First-principles data

orthorhombic Rh-Ni-Ag-Ru compound RhNiAgRu3 (Amm2) / RPA@r2SCAN / formation enthalpy: 0.48 eV atom⁻¹
tetragonal AgLi2AsTe4 (I-42m) / PET-MAD-S 1.6 (machine-learned potential) / formation enthalpy: -0.39 eV atom⁻¹
HfMn2As2 (I4/mmm) / SevenNet-0 (machine-learned potential) (remark: doubtful: it relaxed to a cell whose proportions differ from the given one's by over 8%) / formation enthalpy: -0.35 eV atom⁻¹
monoclinic Fe-Ru-Co-Pt compound FeRu2Co2Pt4 (Cm) / DFT (r2SCAN) / formation enthalpy: -0.04 eV atom⁻¹